We ran one-shot HSE06 on r2SCAN+rVV10 orbitals and geometries on an isolated slab with 12 metal-atom layers built from bulk ferroelectric Pca21 Hf$_{0.5}$Zr$_{0.5}$O$_2$ in the (101) orientation (polarization along the c axis, alternating Hf/Zr layers, per 37 Å² surface cell: 3 adsorbed H$_2$O per side, 1 H⁺ moved from the positive to the negative side) (remark: not checked against measurements; the bare film is only metastable) and found that its energy change per cell on H$_2$O uptake, relative to the bare film (negative if favourable) is -8.901 eV.
When a single gas-phase pair of neutral Tc and Re atoms (lowest state found, impact parameter b = 0, vs. E$_{cm}$) is calculated with scalar-relativistic PBE0 (remark: not checked against measurements; lacks spin-orbit coupling, which matters here), the turning-point distance for a collision energy of 1 eV is 1.686 Å, the turning-point distance for a collision energy of 3 eV is 1.637 Å, the turning-point distance for a collision energy of 10 eV is 1.523 Å, the turning-point distance for a collision energy of 30 eV is 1.366 Å and the turning-point distance for a collision energy of 100 eV is 1.153 Å.